Calculated properties

Crystal	System	Theory	Remark	Shortest bond from adsorbate O to surface Zn [Å]	Largest change in Ru-O bond length on adsorption [Å]
RuO4 adsorbed on bare wurtzite ZnO(10-10)	coverage 0.75 per nm², intact	r2SCAN+rVV10	the gap nearly closes, so it's sensitive to the cell and method	2.04	0.047